Ni2BaCl6 (Pbcn) by r²SCAN+U -> net magnetic moment μ 0.00 μB per atom